First-principles data

r²SCAN gives triclinic Hg2Zn2Cd2S5Te [No. 1] a hole conductivity effective mass (directional harmonic mean) of 0.285 m_0 and a mixing energy relative to Cd2Zn4S5Te and Cd2Hg4S5Te in the P3 structure of 3.595 meV/atom. N12 predicts that the (010) face of orthorhombic TiWNb2O8 [No. 65] (10.3 Å film) has a work function φ of 4.1 eV.